DFT results

Within DFT (r2SCAN), rhombohedral Hf1 Mg1 S6 Sc2 (space group R3) is found to have a single-crystal elastic constant C11 of 132 GPa, a single-crystal elastic constant C12 of 63.3 GPa, a single-crystal elastic constant C13 of 57.9 GPa, a single-crystal elastic constant C33 of 134 GPa, a single-crystal elastic constant C44 of 41.2 GPa and a single-crystal elastic constant C14 of -1.9 GPa.

tetragonal Ag3 Al4 Y2 Zn1 (space group P-4m2) was studied in DFT (r2SCAN), where its σ_abs/V for a small spherical nanoparticle in water at λ = 400–700 nm equals 20 μm²/μm³ and its σ_abs/V for a small spherical nanoparticle in water at λ = 700–1350 nm equals 6.3 μm²/μm³.

Within r2SCAN+rVV10, rhombohedral Ag2 Cl6 Ir1 Rb1 (space group R-3) is found to have a nearest-neighbour Ir–Cl distance of 2.35 angstrom, a nearest-neighbour Ag–Cl distance of 2.68 angstrom and a nearest-neighbour Rb–Cl distance of 3.26 angstrom.

trigonal Ag1 Au1 F6 Ni1 (space group P-31c) was studied in r2SCAN+U, where its total magnetic moment per atom equals 0.00 Bohr magnetons per atom.

Within DFT (r2SCAN), monoclinic Mo2 Nb3 Ti2 (space group C2/m) is found to have a heat of formation of -0.04 eV per atom.

Within DFT (r2SCAN), monoclinic S3 Sc1 Zr1 (space group P2_1/m) is found to have a σ_abs/V for a small spherical nanoparticle in water at λ = 400–700 nm of 6.1 μm²/μm³ and a σ_abs/V for a small spherical nanoparticle in water at λ = 700–1350 nm of 13 μm²/μm³.

Within DFT (r2SCAN), SrCa3Ti4O12 (space group Pm) is found to have a me* of 0.91 m0.

Within r2SCAN+rVV10, rhombohedral Po2 Rb1 Y1 (space group R-3m) is found to have a me* of 0.50 m0.

Within DFT (r2SCAN), tetragonal Ir2 Nb1 Pt1 (space group P4/mmm) is found to have a nearest-neighbour Ir–Pt distance of 2.76 angstrom and a nearest-neighbour Nb–Ir distance of 2.76 angstrom.

Ba2GdPaO6 (space group C2/m) was studied in DFT (r2SCAN), where its modulus of the gadolinium nuclear quadrupole coupling e²Qq/h equals 138 MHz and its Gd NQR frequency ν_NQR (highest line) equals 70.3 MHz.

monoclinic Na4 O3 Sn1 (space group Cc) was studied in hybrid DFT (HSE06), where its computed lowest direct bandgap equals 2.77 eV, its bandgap calculated with spin–orbit coupling (SOC) equals 2.62 eV and its computed min. direct gap (incl. SOC) equals 2.77 eV.

Within r2SCAN+rVV10, cubic K2TeBr6 is found to have a compression modulus of 17 GPa.